{"formula": "Cs3AgP4O12", "sg": "P1", "xc": "r2SCAN meta-GGA", "atomic volume [Å³/atom]": 18}
{"formula": "LaCoBeP2", "sg": "I-4m2", "xc": "r2SCAN meta-GGA", "ΔH_f [eV atom⁻¹]": -0.9}
{"formula": "Ag44O15", "sg": "P-42m", "case": "wavelength: 555, thickness: 200", "xc": "r²SCAN, from the optical spectrum", "Drude plasma frequency [eV]": 2.35}
{"formula": "TiCoP", "sg": "Pnma", "xc": "a learned potential, harmonic, on a structure that the potential relaxed and DFT didn't", "lowest Γ-point optical phonon frequency from a machine-learned potential (negative if imaginary) [cm^-1]": 162, "ML-potential frequency of the top Gamma-point phonon excluding the LO shift [cm^-1]": 439, "phonon ω_min over cell-doubling q (ML potential, < 0 if imaginary) [cm^-1]": 108, "most negative phonon frequency (MLIP, 0 if no imaginary modes) [cm^-1]": 0, "MLIP maximum phonon frequency [cm^-1]": 448, "first moment of the normalised phonon DOS from a machine-learned potential [cm^-1]": 287}
{"formula": "Cs3Ag2Pb2Cl9", "sg": "Cmce", "xc": "r2SCAN meta-GGA", "computed energy gap [eV]": 2.3}
{"formula": "Zr3TiSb2", "sg": "P-4m2", "xc": "GGA-PBEsol", "computed energy gap [eV]": 0.0}
{"formula": "La4GeSiI4", "sg": "P-3m1", "case": "temperature: 300", "xc": "Boltzmann equation in PET-MAD, on a structure that the potential relaxed and DFT didn't", "mean lattice thermal conductivity κ_L at room temperature (BTE, machine learning potential) [W/mK]": 2.56, "maximum directional lattice thermal conductivity κ_lat at room temperature (BTE with MLIP force constants) [W/mK]": 3.76, "LTC in the most thermally resistive direction at room temperature from the phonon Boltzmann equation with MLIP force constants [W/mK]": 0.14, "lattice thermal conductivity anisotropy ratio κ_max/κ_min at room temperature (BTE, machine-learned potential)": 25.98, "MLIP-BTE average κ_lat at room temperature with no isotope scattering [W/mK]": 2.56, "mode-averaged relative phonon linewidth ⟨Γ/ω⟩ (MLFF + BTE, 300 K) [%]": 2.0}
{"formula": "Ba2LaTaO6", "sg": "C2/m", "xc": "HSE06 hybrid DFT", "computed direct band gap [eV]": 5.20}